Simulation summary

Task: estimate the r²SCAN result for YTaRh2 [P4/mmm].
Answer: number of 4d electrons per yttrium atom in filled states 2.1, Y 4d-band center vs. E$_{F}$ (occupied states) -2.06 eV, number of 5d electrons per tantalum atom in filled states 3.8, Ta 5d-band center vs. E$_{F}$ (occupied states) -3.51 eV, number of 4d electrons per rhodium atom in filled states 8.3 and Rh 4d-band center vs. E$_{F}$ (occupied states) -3.15 eV

Task: estimate the r²SCAN+rVV10 result for monoclinic Na$_{3}$Ba$_{2}$PaS$_{6}$ [No. 12].
Answer: number of 5p electrons per barium atom in filled states 6.0, normalized first moment of the occupied Ba 5p projected density of states about the VBM -11.52 eV, number of 6d electrons per protactinium atom in filled states 2.8, number of 5f electrons per protactinium atom in filled states 1.7, normalized first moment of the occupied Pa 5f projected density of states about the VBM -0.76 eV and number of 3p electrons per sulfur atom in filled states 5.0

Q: What does r²SCAN give for orthorhombic V$_{12}$Si$_{3}$As [No. 47]?
A: The number of 4p electrons per arsenic atom in filled states is 3.8 and the As 4p-band center vs. E$_{F}$ (occupied states) is -4.81 eV.

Task: estimate the r²SCAN result for Sr2Ca2IrO6 [C2].
Answer: number of 5d electrons per iridium atom in filled states 6.7, normalized first moment of the occupied Ir 5d projected density of states about the VBM -3.68 eV, number of 2p electrons per oxygen atom in filled states 5.2 and normalized first moment of the occupied O 2p projected density of states about the VBM -3.45 eV

Q: What does r²SCAN give for trigonal Ba$_{3}$CaSb$_{2}$O$_{6}$ [No. 164]?
A: The number of 2p electrons per oxygen atom in filled states is 5.2 and the O 2p-band center vs. E$_{F}$ (occupied states) is -4.38 eV.

Q: What does r²SCAN give for hexagonal Sc$_{5}$HfGa$_{3}$ [No. 193]?
A: The number of 4p electrons per gallium atom in filled states is 2.8 and the Ga 4p-band center vs. E$_{F}$ (occupied states) is -2.02 eV.

Q: What does r²SCAN+U give for FeScO3 [Pnma]?
A: The number of 3d electrons per iron atom in filled states is 5.7, the normalized first moment of the occupied Fe 3d projected density of states about the VBM is -5.55 eV, the number of 3d electrons per scandium atom in filled states is 1.2, the normalized first moment of the occupied Sc 3d projected density of states about the VBM is -3.09 eV, the number of 2p electrons per oxygen atom in filled states is 5.1 and the normalized first moment of the occupied O 2p projected density of states about the VBM is -2.75 eV.

Task: estimate the r²SCAN result for orthorhombic BaTiSeS$_{2}$ [No. 20].
Answer: number of 5p electrons per barium atom in filled states 6.0, Ba 5p-band center vs. E$_{F}$ (occupied states) -13.11 eV, number of 3d electrons per titanium atom in filled states 2.7, number of 4p electrons per selenium atom in filled states 4.9, Se 4p-band center vs. E$_{F}$ (occupied states) -2.31 eV and number of 3p electrons per sulfur atom in filled states 4.8

Task: estimate the r²SCAN+rVV10 result for triclinic C$_{12}$H$_{14}$CdN$_{4}$O$_{6}$ [No. 2].
Answer: number of 4d electrons per cadmium atom in filled states 10, normalized first moment of the occupied Cd 4d projected density of states about the VBM -5.87 eV, number of 2p electrons per carbon atom in filled states 2.6, normalized first moment of the occupied C 2p projected density of states about the VBM -5.08 eV, number of 2p electrons per oxygen atom in filled states 4.9 and normalized first moment of the occupied O 2p projected density of states about the VBM -2.94 eV

Q: What does r²SCAN give for MoRu3 [Pmm2]?
A: The number of 4d electrons per molybdenum atom in filled states is 5.1, the Mo 4d-band center vs. E$_{F}$ (occupied states) is -2.79 eV, the number of 4d electrons per ruthenium atom in filled states is 7.2 and the Ru 4d-band center vs. E$_{F}$ (occupied states) is -2.92 eV.

Task: estimate the r²SCAN+rVV10 result for monoclinic C$_{4}$H$_{6}$N$_{4}$O [No. 14].
Answer: number of 2p electrons per carbon atom in filled states 2.2, normalized first moment of the occupied C 2p projected density of states about the VBM -6.01 eV, number of 1s electrons per hydrogen atom in filled states 0.5, normalized first moment of the occupied H 1s projected density of states about the VBM -7.52 eV, number of 2p electrons per oxygen atom in filled states 4.7 and normalized first moment of the occupied O 2p projected density of states about the VBM -3.40 eV

Q: What does r²SCAN give for orthorhombic YAgGa [No. 44]?
A: The number of 4p electrons per gallium atom in filled states is 2.6 and the Ga 4p-band center vs. E$_{F}$ (occupied states) is -2.34 eV.

Task: estimate the r²SCAN+rVV10 result for Cs2Au3Sb4 [Fmmm].
Answer: number of 5p electrons per cesium atom in filled states 6.0, Cs 5p-band center vs. E$_{F}$ (occupied states) -9.80 eV, number of 5d electrons per gold atom in filled states 9.6, Au 5d-band center vs. E$_{F}$ (occupied states) -4.86 eV, number of 5s electrons per antimony atom in filled states 1.8 and Sb 5s-band center vs. E$_{F}$ (occupied states) -9.12 eV

Task: estimate the r²SCAN+rVV10 result for orthorhombic Cs$_{5}$AsS$_{4}$Cl$_{2}$ [No. 38].
Answer: number of 5p electrons per cesium atom in filled states 6.0, normalized first moment of the occupied Cs 5p projected density of states about the VBM -7.67 eV, number of 4s electrons per arsenic atom in filled states 1.4, normalized first moment of the occupied As 4s projected density of states about the VBM -12.49 eV, number of 4p electrons per arsenic atom in filled states 2.7 and number of 3p electrons per sulfur atom in filled states 4.9

Q: What does r²SCAN+rVV10 give for ZrS3 [Cmcm]?
A: The number of 4d electrons per zirconium atom in filled states is 2.7, the number of 3p electrons per sulfur atom in filled states is 4.4 and the normalized first moment of the occupied S 3p projected density of states about the VBM is -2.92 eV.

Q: What does r²SCAN give for GaSbO3 [Cc]?
A: The number of 4s electrons per gallium atom in filled states is 0.5, the normalized first moment of the occupied Ga 4s projected density of states about the VBM is -6.71 eV, the number of 4p electrons per gallium atom in filled states is 0.8, the normalized first moment of the occupied Ga 4p projected density of states about the VBM is -4.48 eV, the number of 5s electrons per antimony atom in filled states is 1.6 and the normalized first moment of the occupied Sb 5s projected density of states about the VBM is -6.19 eV.

Task: estimate the r²SCAN result for rhombohedral Sc$_{3}$Ni$_{8}$Sn [No. 160].
Answer: number of 5p electrons per tin atom in filled states 3.1 and Sn 5p-band center vs. E$_{F}$ (occupied states) -4.17 eV

Q: What does r²SCAN give for tetragonal SrRhPdSn$_{2}$ [No. 119]?
A: The number of 5p electrons per tin atom in filled states is 2.9 and the Sn 5p-band center vs. E$_{F}$ (occupied states) is -2.90 eV.

Q: What does r²SCAN give for SrPd3Al2 [P6/mmm]?
A: The number of 4d electrons per palladium atom in filled states is 9.4, the Pd 4d-band center vs. E$_{F}$ (occupied states) is -3.60 eV, the number of 3p electrons per aluminum atom in filled states is 2.2 and the Al 3p-band center vs. E$_{F}$ (occupied states) is -3.20 eV.

Q: What does r²SCAN+U give for Sr2NpPuO6 [P21/c]?
A: The number of 5f electrons per plutonium atom in filled states is 4.8, the normalized first moment of the occupied Pu 5f projected density of states about the VBM is -1.82 eV, the number of 2p electrons per oxygen atom in filled states is 4.9 and the normalized first moment of the occupied O 2p projected density of states about the VBM is -3.21 eV.

Task: estimate the r²SCAN result for orthorhombic Y$_{6}$Pd$_{5}$Sn [No. 65].
Answer: number of 4d electrons per yttrium atom in filled states 2.0, Y 4d-band center vs. E$_{F}$ (occupied states) -2.34 eV, number of 4d electrons per palladium atom in filled states 9.3, Pd 4d-band center vs. E$_{F}$ (occupied states) -3.26 eV, number of 5s electrons per tin atom in filled states 1.3 and Sn 5s-band center vs. E$_{F}$ (occupied states) -7.80 eV

Task: estimate the r²SCAN+rVV10 result for monoclinic Rb$_{3}$KAg$_{2}$Sb$_{2}$ [No. 6].
Answer: number of 4p electrons per rubidium atom in filled states 6.0, normalized first moment of the occupied Rb 4p projected density of states about the VBM -11.87 eV, number of 3p electrons per potassium atom in filled states 6.0, normalized first moment of the occupied K 3p projected density of states about the VBM -14.68 eV, number of 4d electrons per silver atom in filled states 9.9 and normalized first moment of the occupied Ag 4d projected density of states about the VBM -3.85 eV

Task: estimate the r²SCAN+rVV10 result for C6H10N8O12Sr [C2/c].
Answer: number of 1s electrons per hydrogen atom in filled states 0.4 and normalized first moment of the occupied H 1s projected density of states about the VBM -6.68 eV

Q: What does r²SCAN give for monoclinic Sc$_{2}$Zr$_{3}$Sn$_{4}$ [No. 14]?
A: The number of 5p electrons per tin atom in filled states is 3.1 and the Sn 5p-band center vs. E$_{F}$ (occupied states) is -2.52 eV.